Simulation summary

Formula	Symmetry	System	Theory	Remark	Result
magnesium tin nitride	-	(100) slab, t_film ≈ 9 Å, surface ∥ parent {10-10}_hex, Ge replacing the outermost Sn	DFT (PBEsol)	-	E_vac − E_VBM 4.9 eV
CsGaP(1 0 0) slab	Immm	7.7 Å slab	r²SCAN+D3(BJ)-ATM+SOC	-	electron affinity χ 2.8 eV
YScTe	P4/nmm	neutral Sc-on-Y antisite, 24-atom cell, from the pure elements	PET-OMAD-S (machine-learned potential)	-	formation energy E_f 0.4 eV
ordered HfTa0.5Nb0.5C2	I4/mmm	neutral N interstitial (N_{i}), relative to the pure elements, supercell of 32 atoms	hybrid DFT (HSE06)	doubtful: it includes the strain energy of another functional's geometry	formation energy E_f 3.7 eV
FeK2O6Ti	P4mm	Nb atom occupying a Ti lattice site (NbTi), substituted fraction x = 1/4	DFT (r2SCAN)	-	largest on-site spin moment 2.127 μ_B
Ti5Co3Al2	P4/mmm	(110) surface, 8.1 Å film	PBEsol+DMFT	-	largest long-lived d-shell local moment in the paramagnetic state 0.529 μ_B; largest instantaneous d-shell moment m_inst 1.747 μ_B; mass enhancement m*/m 1.437
HfCrAl4	Pmma	(001) surface, 6.6 Å film	HSE12	doubtful: it includes the strain energy of another functional's geometry	specific surface energy 0.8 J/m2
AuAg4Al	Cmmm	(010) surface, 12.5 Å film	DFT (PBEsol)	doubtful	work function 4.4 eV
Se2TaTe2W	P3m1	Cl atom occupying a Se lattice site (ClSe) (site 2 of 4), substituted fraction x = 1/12	r²SCAN+rVV10+SOC	-	mean density of states in a window of roughly ±0.4 eV centred on E_F 0.360 states/eV per atom
PtRhW(1 0 0) slab	Imm2	5.5 Å slab	DFT (r2SCAN)	-	mean density of states in a window of roughly ±0.2 eV centred on E_F 0.723 states/eV per atom
GaLa6Sn2	-	(10-10) slab, about 7 Å thick, orientation given in the ordered crystal's axes, with scandium in place of the outermost lanthanum	hybrid DFT (HSE06)	-	mean density of states in a window of roughly ±0.2 eV centred on E_F 0.738 states/eV per atom
Hg3As2Cl2	P-1	-	HLE17	-	calculated maximum gap around the Fermi energy 1.263 eV; calculated gap between the highest occupied and lowest unoccupied levels 1.263 eV
CsRbHgF6	P3m1	neutral H interstitial, 27-atom cell	hybrid DFT (HSE06)	doubtful: the cells may differ in a second way, such as a distortion that only some of them made, so their differences needn't come from the stated change	mean density of states in a window of roughly ±0.4 eV centred on E_F 0.285 states/eV per atom
InSbSe2	R-3m	(11-20) surface, 14.6 Å film	DFT-LDA	doubtful: it includes the strain energy of another functional's geometry	specific surface energy 0.5 J/m2
chalcopyrite silver indium diselenide(1 1 0) slab	-	6.4 Å slab	WC	doubtful: it includes the strain energy of another functional's geometry	specific surface energy 0.3 J/m2
Ga3PdSc2	P6_3/mmc	-	PET-OMat-S (machine-learned potential)	without LO-TO splitting	maximum zone-center phonon frequency (no LO-TO splitting) 271 cm⁻¹
LaMn7O12	Im-3	Ge atom occupying a Mn lattice site (GeMn) (4-fold site), substituted fraction x = 1/14	HSE03	-	net spin magnetic moment per cell 53 μ_B; largest on-site spin moment 3.746 μ_B
BiGaGe2(1 1 0) slab	I-42d	10.6 Å slab	TM	-	work function 4.2 eV
ordered W0.5Mo0.5S1.5Se0.5	P-3m1	Br atom occupying a S lattice site (BrS) (site 2 of 3), substituted fraction x = 1/18	B3LYP	-	calculated maximum gap around the Fermi energy 0.481 eV; calculated gap between the highest occupied and lowest unoccupied levels 0.000 eV
ordered Sc2In0.5Ga0.5N	P-6m2	-	MS-B86bl	-	mean density of states in a window of roughly ±0.4 eV centred on E_F 0.480 states/eV per atom
IrLaNi2	R3m	Ag atom occupying an Ir lattice site (AgIr), substituted fraction x = 1/8	DFT (r2SCAN)	-	ΔE_sub 1.3 eV
Al3NbTi2(11-20) slab	P-3m1	4.5 Å slab	DFT (r2SCAN)	doubtful: it includes the strain energy of another functional's geometry	specific surface energy 1.7 J/m2
CoFe7(11-20) slab	P-6m2	3.6 Å slab	DFT-LDA	doubtful: the cells may differ in a second way, such as a distortion that only some of them made, so their differences needn't come from the stated change	mean density of states in a window of roughly ±0.2 eV centred on E_F 1.164 states/eV per atom; spin polarisation in the vicinity of the Fermi level -55.17 %; largest on-site spin moment 2.789 μ_B
C5Nb2Ta4(1 1 0) slab	C2/m	4.5 Å slab	DFT (PBEsol)	-	specific surface energy 3.2 J/m2